First-principles data

compound & case & method & remark & electric quadrupole interaction constant C_Q(⁶⁷Zn) [MHz] \\
\hline
amorphous InGaZnO₄ & Zn atom (bonded to 4 O; 2.86 Å from the defect) at an O vacancy (charge +2; the missing O was bonded to 2 Ga and 1 Zn; nearest metals Zn at 2.1 Å, Ga at 2.4 Å, Zn at 2.9 Å, Ga at 2.9 Å and In at 3.1 Å) & HSE06 on r2SCAN geometries & such values missed their lab check; a learned potential made the glass & -15.6 \\